Simulation summary

NbC (space group Fm-3m), Rh migration by the interstitial mechanism by DFT-r2SCAN => net atomic charge of Rh from Bader analysis, lowest-energy state -0.16 e, magnetic moment of Rh in the lowest-energy state 0 Bohr magnetons, relaxation volume in the lowest-energy state 23.4 Å3, nearest rhodium-carbon separation in the lowest-energy state 2.06 Å, nearest rhodium-niobium separation in the lowest-energy state 2.36 Å
CH3CH2OH adsorbed on the Ru(0001) surface precovered with 2.9 × 10^14 PF3/cm², surface cell area 1.02 nm² by rev-vdW-DF2 (remark: this method missed its lab check on clean surfaces) => E_ads (negative if bound) -1.01 eV, coverage-induced change in adsorption energy from the clean surface (positive if weaker) -0.17 eV
CHC* → C2* + H* on the Al-terminated D0₂₃ ZrAl3(110) surface by rev-vdW-DF2 (remark: this method missed its lab check) => activation barrier relative to the adsorbed reactant 0.90 eV
(-111)-oriented monoclinic HfO2 with a hydroxylated surface holding 2.3 terminal OH, 2.3 bridged OH and 2.3 H2O per square nanometre, C atom (in C5HF6O2; bonded to 3 F and C; one of 2 alike) of reacted hexafluoroacetylacetone (enol) (split into C5HF6O2 (on Hf) and H (on O)), adsorbate coverage of 0.76 per nm² by r2SCAN+rVV10 (remark: other products may be lower) => smallest bonded C–F distance 1.34 Å, longest C–F bond length 1.35 Å, bonded C–C distance 1.54 Å, height above the topmost non-hydrogen atom of the adsorbate-free surface 3.0 Å
Si(100)-(2×1), with one H on each dimer atom, reaction Si-H* + SiH3(NSi2H6) → Si-NSi2H6* + SiH4 (ligand's swap with surface hydrogen), 1.18 nm² cell by transition-state theory on HSE06-D3(BJ)//r2SCAN+rVV10 with a CCSD(T) cluster correction (remark: not checked against measurements) => log10 surface reaction rate constant (s⁻¹, from the adsorbed state, 300 °C) -4.7, log10 surface reaction rate constant (s⁻¹, from the adsorbed state, 400 °C) -2.4
Zn on Ti's site in amorphous Ti38B25N37, mean over sites by PBEsol on r2SCAN geometries (remark: not checked against measurements; a learned potential made the glass) => E_sub with μ_Zn and μ_Ti set to the bulk elements 3.17 eV
gaseous LaEt2(NH2), name: amidodiethyllanthanum by ωB97M-V//ωB97X-D3(BJ) => C(2p) character of the hole left by vertical ionisation 67 %, La(5d) character of the hole left by vertical ionisation 15 %, H(1s) character of the hole left by vertical ionisation 8 %, √⟨r²⟩ of the orbital emptied upon vertical ionization 1.7 Å
bare tetragonal SrTiO3(001), SrO-ended, ordered monolayer of the phosphonic acid C12H27O3P (R-PO(OH)2 → RPO3H* + H*, R = dodecyl, H* on a surface anion) by optB88-vdW on rev-vdW-DF2 geometries (remark: this kind of calculation missed its lab check; at one density or more, protons moved, so the layer isn't quite the equation's product; at one density or more, includes a rearrangement of the surface) => optimal packing density among 2.2, 3.3 and 4.95 (lowest energy per molecule) 2.20 molecules/nm²